r2SCAN with HSE06 band edges run on Nb3Au2 on a diamond (100) substrate (remark: this method failed its lab check) finished: electron barrier = 4.02 eV, hole barrier = 1.27 eV
r2SCAN with hybrid band edges run on a-Sc0.7Ca0.3O1.35 on a 4H-SiC substrate (remark: a learned potential made the glass; this method failed a lab check: barrier for electrons) finished: electron barrier = -0.107 eV
r2SCAN with HSE06 band edges run on Cu on a diamond (111) substrate (remark: this method failed its lab check) finished: electron barrier = 4.35 eV, hole barrier = 0.95 eV; vs experiment: Cu on C (diamond): Schottky barrier for holes = 1.5 eV (film, (100) face, 298 to 973 K, B-doped about 1e17 cm-3, I-V thermionic emission fit)
r2SCAN with HSE06 band edges run on GdSi on a Si (100) substrate (remark: this method failed its lab check; 4f levels left out) finished: electron barrier = 0.33 eV, hole barrier = 0.79 eV
r2SCAN+rVV10 with HSE06 band edges run on fcc Cu (100)/cubic ZnSe (100) (remark: this method failed a lab check: a barrier's change between two metals on one substrate) finished: electron barrier = 1.45 eV, hole barrier = 0.90 eV; vs experiment: Cu on ZnSe: Schottky barrier for electrons = 1.1 eV (300 K, n-type, highest reported value)
r2SCAN+rVV10 with HSE06 band edges run on P-62m Pt2Ge(10-10) on Pc Ag2ZnSiO4(010) (remark: this method failed a lab check: a barrier's change between two metals on one substrate) finished: electron barrier = 0.41 eV, hole barrier = 1.77 eV
r2SCAN+rVV10 with HSE06 band edges run on Pm-3m MgAu(111) on P63/mmc MnTe(10-10) (remark: this method failed a lab check: a barrier's change between two metals on one substrate) finished: electron barrier = 0.64 eV, hole barrier = 0.42 eV
r2SCAN+rVV10 with HSE06 band edges run on Au(111) on CaTiO3(001) (orthorhombic perovskite structure) finished: electron barrier = 0.96 eV
r2SCAN+rVV10 with HSE06 band edges run on tetragonal ZrAl3 (001)/cubic InSb (100) (remark: this method failed a lab check: a barrier's change between two metals on one substrate) finished: electron barrier = 0.07 eV, hole barrier = 0.02 eV
r2SCAN+rVV10 with HSE06 band edges run on polar orthorhombic hafnia-structured HfO2 (100) with a CuZn (110) overlayer finished: electron barrier = 1.73 eV
r2SCAN+rVV10 with HSE06 band edges run on SrO (001) with a Mo (110) overlayer finished: electron barrier = 1.29 eV
r2SCAN+rVV10 with HSE06 band edges run on hexagonal LaZn5 (10-10)/cubic AlAs (110) (remark: this method failed a lab check: a barrier's change between two metals on one substrate) finished: electron barrier = 0.64 eV, hole barrier = 1.34 eV
r2SCAN+rVV10 with HSE06 band edges run on tetragonal TiH2 (112)/cubic SiGe (110) (remark: this method failed a lab check: a barrier's change between two metals on one substrate) finished: electron barrier = 0.95 eV, hole barrier = 0.06 eV
r2SCAN with HSE06 band edges run on Mo2B on Si(110) (remark: this method failed its lab check) finished: electron barrier = 0.45 eV, hole barrier = 0.67 eV
r2SCAN with HSE06 band edges run on ErZn12 on an AlGaN2 (10-10) substrate (remark: this method failed its lab check; 4f levels left out) finished: electron barrier = 2.12 eV, hole barrier = 2.06 eV
r2SCAN+rVV10 with HSE06 band edges run on Fddd TiSi2(111) on P4/nmm NaMgAs(001) (remark: this method failed a lab check: a barrier's change between two metals on one substrate) finished: electron barrier = 1.15 eV, hole barrier = 0.60 eV